Ta<sub>2</sub>Sr<sub>2</sub>O<sub>7</sub> in Cmc2<sub>1</sub> was studied in DFT (r2SCAN), where its ΔE<sub>f</sub> equals -3.33 eV per atom.
Mn<sub>2</sub>NaSbS in P4mm was studied in DFT (r2SCAN), where its ΔE<sub>f</sub> equals -0.73 eV per atom.
Within DFT (r2SCAN), PdSr in Fm-3m (non-spin-polarized) is found to have a ΔE<sub>f</sub> of -0.42 eV per atom.
Within hybrid DFT (HSE06), InKS<sub>2</sub> in R-3m is found to have a ΔE<sub>f</sub> of -1.02 eV per atom.
AlGe2Se in P-3m1 was studied in optB86b-vdW, where its ΔE<sub>f</sub> equals -0.37 eV per atom.
Within r²SCAN+rVV10, TaSnS<sub>2</sub> in P-6m2 is found to have a ΔE<sub>f</sub> of -0.97 eV per atom.
Within r²SCAN+rVV10, CuHf<sub>5</sub>Sb<sub>3</sub> in P6<sub>3</sub>/mcm is found to have a ΔE<sub>f</sub> of -0.58 eV per atom.
Within r²SCAN+D4, LiCH3S in P21/m is found to have a ΔE<sub>f</sub> of -0.46 eV per atom.